First-principles data

LDA predicts that ordered MoS0.5Se1.5 (space group P-6m2) (remark: doubtful: it includes the strain energy of another functional's geometry) has an E_f of -0.82 eV atom⁻¹. PBE predicts that SmYFe6 (space group R3m) has an E_f of -0.03 eV atom⁻¹.